Computed values

| Compound | Symmetry | Functional | Lowest optical phonon frequency at Γ (imaginary shown as negative) [1/cm] |
|---|---|---|---|
| AsBInN | P-6m2 | DFT-LDA | -64.81 |
| Ge11Sn | P3m1 | GFN1-xTB (tight binding) | 27.32 |